DFT results

Q: What does r²SCAN+rVV10//rev-vdW-DF2 give for AlHF(ads) on Ni2Al3(10-11) with Al termination (remark: the same calculation in rev-vdW-DF2 missed its lab check)?
A: The formation energy using bulk aluminum and the gas-phase HF molecule as references is -2.27 eV.

Task: estimate the HISS result for near-interface Ga_Hf in an a-HfO2/a-InGaZnO4 stack (2.0 Å into the amorphous HfO2 from interface 2, at a site bonded to 6 O, Fermi level at the VBM of amorphous InGaZnO4, against α-Ga and hcp Hf) (remark: one site in one model; a hybrid's energy for a metal is a doubtful reference; not checked against measurements).
Answer: formation energy (q = 0) 7.74 eV and formation energy (q = -1) 9.11 eV

Task: estimate the r²SCAN result for an O vacancy near the interface of amorphous ZrO2 on amorphous SiO2 (1.4 Å into the amorphous SiO2 from interface 2, at a site bonded to 2 Si + 1 Zr, Fermi level at the VBM of amorphous ZrO2, against O2 molecules) (remark: one site in one model; not converged with the cell's size; not checked against measurements).
Answer: formation energy (q = -1) 10.15 eV

Task: estimate the r²SCAN+rVV10//rev-vdW-DF2 result for COOH adsorbed on Ru(0001) precovered with 3.1 Me-amd per nm² (1.59 nm² cell, Me-amd: N,N'-dimethylacetamidinate) (remark: the same calculation in rev-vdW-DF2 missed its lab check on clean surfaces).
Answer: ΔE_form with H2O, CH4 and H2 gases as the energy reference 1.25 eV

Q: What does RPBE//rev-vdW-DF2 give for AlCpCl adsorbed on Al/Cu-terminated η2-CuAl(001) (axes b < c < a) (remark: the same calculation in rev-vdW-DF2 missed its lab check)?
A: The formation energy referenced to solid Al and gas-phase CH4, HCl and H2 is 4.99 eV.

Task: estimate the rev-vdW-DF2 result for SiH3SiH2 adsorbed on Mo(321) with an Br precoverage of 6.3 nm⁻² (1.11 nm² surface supercell) (remark: this method missed its lab check on clean surfaces; the layer rearranges into a higher form than its reference, and a lower one may exist).
Answer: formation energy w.r.t. SiH4(g) + H2(g) -1.64 eV

Q: What does RPBE//rev-vdW-DF2 give for nitrogen atom on rhodium (111) at a MeCp precoverage of 1.9 per nm² (1.57 nm² surface supercell) (remark: the same calculation in rev-vdW-DF2 missed its lab check on clean surfaces)?
A: The formation energy w.r.t. NH3(g) + H2(g) is 0.79 eV.

Q: What does r²SCAN+rVV10//rev-vdW-DF2 give for SiH2CH3/NbSi2(10-12) (Si-terminated, Si precoverage 13.7 nm⁻²) (1.53 nm² surface supercell) (remark: the same calculation in rev-vdW-DF2 missed its lab check on clean surfaces; the layer has a lower arrangement that the search missed)?
A: The ΔE_form with CH4, SiH4 and H2 gases as the energy reference is -0.60 eV and the change in adsorption energy relative to the clean surface (positive = weaker binding) is 0.29 eV.

Task: estimate the RPBE//rev-vdW-DF2 result for Hf(CH3O)(MeCp)2 adsorbed on Si-terminated HfSi(210) (axes b < c < a) (remark: the same calculation in rev-vdW-DF2 missed its lab check).
Answer: formation energy referenced to solid Hf and gas-phase CH4, H2O and H2 12.87 eV

Task: estimate the r²SCAN+rVV10//rev-vdW-DF2 result for SiH2I adsorbate on Co/Si-terminated CoSi(100) with a preadsorbed iPr-amd density of 1.3 nm⁻² (1.56 nm² cell, iPr-amd: N,N'-diisopropylacetamidinate) (remark: the same calculation in rev-vdW-DF2 missed its lab check on clean surfaces; the slab's lower magnetic state isn't used).
Answer: ΔE_form with SiH4, HI and H2 gases as the energy reference -3.15 eV

Task: estimate the r²SCAN result for Cl_O in low-density a-InGaZnO4 (5.53 g/cm³) (O site whose first shell was In at 2.14, 2.18, 2.25 and 2.26 Å, electron chemical potential at the CBM, atomic chemical potentials set by ½Cl2 and ½O2) (remark: a learned potential made the glass; not checked against measurements; one site in one model).
Answer: defect formation energy, q = +1 0.28 eV

Q: What does HSE give for the C-site vacancy in the interface region of Al2O3 on a 4H-SiC(0001) substrate (4.0 Å into the 4H-SiC from interface 1, the Si face, (0001), of 4H-SiC against Al2O3, at a site bonded to 4 Si, Fermi level at the VBM of 4H-SiC, against graphite) (remark: one site in one model; not checked against measurements)?
A: The formation energy (q = +2) is 1.62 eV, the formation energy (q = +1) is 3.13 eV, the formation energy (q = 0) is 4.71 eV, the formation energy (q = -1) is 7.49 eV and the formation energy (q = -2) is 10.30 eV.

Task: estimate the HISS result for an O vacancy near the interface of HfO2/SiO2 on Si(001) (model 2) (0.3 Å into the amorphous HfO2 from interface 3, the second interface of SiO2 with HfO2, at a site bonded to 3 Hf, Fermi level at the VBM of Si, against O2 molecules) (remark: one site in one model; the defect moves or rebonds away from this site; not converged with the cell's size; a lower structure may be missing; not checked against measurements).
Answer: formation energy (q = +2) 2.82 eV

Q: What does DD-PBE0 give for O at an interstitial site in amorphous Ga-Zn oxide (Ga:Zn = 1:2 at. ratio) (at a site where it rests at charge 0 as a peroxide ion, with O bonded to Zn at 1.97 Å, Ga at 2.21 Å, Zn at 2.24 Å, and O bonded to Zn at 1.93 Å, Zn at 2.00 Å, Fermi level at the conduction band minimum, against ½O2) (remark: a learned potential made the glass; not checked against measurements, and a related check on crystals missed; one site in one model; includes a lasting rearrangement of the glass)?
A: The defect formation energy, q = -2 is -3.04 eV.

Task: estimate the HISS result for the Si-site vacancy in the interface region of SiO2 on a 4H-SiC(11-20) substrate (2.3 Å into the 4H-SiC from interface 1, at a site bonded to 4 C, Fermi level at the VBM of 4H-SiC, against Si) (remark: one site in one model; not checked against measurements).
Answer: formation energy (q = -2) 13.00 eV and formation energy (q = -3) 16.62 eV

Task: estimate the RPBE//rev-vdW-DF2 result for Zr(cyclo[C(CH3)CHCCHCH])(MeCp) adsorbed on Al-terminated D023-ZrAl3(110) (remark: the same calculation in rev-vdW-DF2 missed its lab check; an adsorbate's ring lies on the surface, and has nearly left its metal).
Answer: formation energy w.r.t. Zr(s) + CH4(g) + H2(g) 12.54 eV

Q: What does r²SCAN+rVV10//rev-vdW-DF2 give for SiH3SiH2 on Si-terminated TaSi2(10-12) with a preadsorbed CH3 density of 7.9 × 10¹⁴ cm⁻² (1.53 nm² surface supercell) (remark: the same calculation in rev-vdW-DF2 missed its lab check on clean surfaces; the surface itself rearranges; the layer rearranges into a higher form than its reference, and a lower one may exist; an adsorbed state may be short-lived; the layer has a lower arrangement that the search missed)?
A: The formation energy w.r.t. SiH4(g) + H2(g) is -0.78 eV.

Q: What does HSE06 (relaxed in HSE06) give for substitutional F at the O site in a-InGaZnO with In:Ga:Zn = 2:1:2 (parent site O, CN = 3: Ga 1.90 Å, In 2.04 Å, In 2.11 Å, Fermi level: CBM, references: ½F2, ½O2) (remark: a learned potential made the glass; not checked against measurements; one site in one model)?
A: The defect formation energy, q = +1 is -1.57 eV.

Q: What does HISS give for an N vacancy near the interface of SiO2 on the polar faces of Al0.25Ga0.75N (5.8 Å into the Al0.25Ga0.75N from interface 2, the N face, (000-1), of Al0.25Ga0.75N against SiO2, at a site bonded to 2 Al + 2 Ga, Fermi level at the VBM of Al0.25Ga0.75N, against N2 molecules) (remark: one site in one model; includes a wider rearrangement of the stack; not converged with the cell's size; an unsure charge correction; not checked against measurements)?
A: The formation energy (q = +3) is -0.88 eV.

Task: estimate the DD-PBE0 result for an O2_i molecule in a-In-Ga-Zn-O at an In:Ga:Zn atomic ratio of 2:1:3 (at a site beside a void where it rests at charge 0 as a triplet O2 molecule, O–Zn bonds of 2.28 Å and 2.19 Å, Fermi level at the conduction band minimum, against O2 gas) (remark: a learned potential made the glass; not checked against measurements, and a related check on crystals missed; without dispersion; one site in one model).
Answer: defect formation energy, q = -1 0.07 eV and defect formation energy, q = -2 -0.77 eV

Q: What does RPBE//rev-vdW-DF2 give for CH2C(C)OH adsorbed on the Ir(100) surface (remark: the same calculation in rev-vdW-DF2 missed its lab check)?
A: The ΔE_form with CH4, H2O and H2 gases as the energy reference is 3.95 eV.

Task: estimate the HISS result for O interstitial adjacent to the As-terminated In0.5Ga0.5As(001)/Al2O3 interface (0.2 Å into the In0.5Ga0.5As from interface 1, the upper As-terminated (001) face of In0.5Ga0.5As against Al2O3, bonded to 1 Al + 1 As at charge +2, bonded to 1 Al + 1 As at charge 0, Fermi level at the VBM of In0.5Ga0.5As, against O2 molecules) (remark: one site in one model; not checked against measurements).
Answer: formation energy (q = +2) -2.69 eV

Q: What does HSE06+D3(BJ) give for S-on-O substitution near the interface between an amorphous HfO2 overlayer and a WS2 monolayer (0.7 Å into the amorphous HfO2 from interface 1, at a site bonded to 2 Hf, Fermi level at the VBM of monolayer WS2, against orthorhombic S8 and O2 molecules) (remark: one site in one model; not converged with the cell's size; not checked against measurements)?
A: The formation energy (q = +2) is 0.88 eV.

Task: estimate the HISS result for extra H atom at an interstitial site near the amorphous La2O3/amorphous HfO2 interface (host a-La2O3, depth from interface 2: 6.3 Å, bonded neighbors: 1 O at q = +1, 4 La at q = -1, Fermi level: VBM of a-La2O3, reservoir: H2 molecules) (remark: one site in one model; not checked against measurements).
Answer: formation energy (q = +1) -3.87 eV